DFT results

compound & space group & case & theory & remark & result \\
\hline
VPt2S6 & P-3m1 & - & DFT (LDA) & - & density of states within about 0.2 eV of the Fermi energy 0.293 states/eV per atom; spin polarisation in the vicinity of the Fermi level 67.92 %; highest spin moment of any atom 1.119 μ_B; magnetocrystalline anisotropy per atom (positive favours an easy axis over an easy plane) 0.013 meV atom⁻¹; magnetocrystalline anisotropy energy density (positive for an easy axis) 0.114 MJ/m³; element-resolved orbital moment for the most magnetic element -0.025 μ_B \\
Ir$_{2}$SnB$_{2}$ & I4/mmm, tetragonal & - & SCAN & - & density of states within about 0.2 eV of the Fermi energy 0.293 states/eV per atom \\
TaW$_{2}$Ti$_{4}$Cu$_{2}$ & C2/m, monoclinic & in the TaW$_{2}$Ti$_{4}$Mo$_{2}$ lattice & DFT (r2SCAN) & - & average nearest-neighbor distance 2.670 angstrom; average distance from the Cu site to its 14 nearest neighbors 2.957 angstrom \\
As2InSe4Cl & C2/m & - & DFT (r2SCAN) & - & elastic Debye temperature θ$_{D}$ 196.2 K \\
C$_{18}$H$_{8}$N$_{4}$O$_{2}$ & C2/m, monoclinic & +1% strain applied along the [100] axis & HSE06+D3(BJ) & - & theoretical direct band gap 2.826 eV \\
NaCu$_{2}$InTiSe$_{4}$ & P$\bar{4}$2m, tetragonal & - & vdW-DF-cx & doubtful & orientationally averaged effective hole mass (harmonic average) 0.813 m_0 \\
Ga$_{2}$TeSe$_{2}$ & P1, triclinic & biaxially strained by +1.2% in the (001) plane & DFT (PBEsol) & - & m$_{e}$* 0.13 m_0 \\
TiCrSb & Pnma & - & DFT (r2SCAN) & doubtful & magnetic moment 0.00 μB per atom \\
Mg$_{2}$CdCo$_{4}$O$_{7}$ & R3m, rhombohedral & - & DFT (PBEsol) & - & density of states within about 0.4 eV of the Fermi energy 0.671 states/eV per atom; spin polarisation in the vicinity of the Fermi level -54.45 %; highest spin moment of any atom 2.465 μ_B \\
PbGe6S2Se5 & C2/m & - & PET-MAD-S 1.6 (machine-learned potential) & - & average volume per atom 23.4 Å³ per atom \\
KHS & Pmm2 & - & HLE17 & doubtful & orientationally averaged effective hole mass (harmonic average) 1.296 m_0 \\
Y2ScGaN4 & Cmmm & - & PET-OMAD-S (machine-learned potential) & - & wavenumber of the lowest-lying optical phonon at the Brillouin zone centre (negative if imaginary) -102.5 cm^-1 \\
Hg$_{3}$Mn$_{4}$S$_{3}$Te$_{4}$ & R3m, rhombohedral & - & DFT (PBEsol) & - & formation energy from the elements -0.08 eV atom⁻¹ \\
SrCrO$_{2}$ & P4/mmm, tetragonal & in the SrCuO$_{2}$ lattice & hybrid DFT (HSE06) & - & magnetic moment 1.00 μB per atom \\
Ir4HgIn3 & P4/mmm & - & DFT (PBEsol) & - & theoretical E$_{g}$ 0.00 eV \\
CS2 & P42/mnm & +0.75% biaxial strain in the (001) plane & rVV10 & - & average volume per atom 25.7 Å³ per atom \\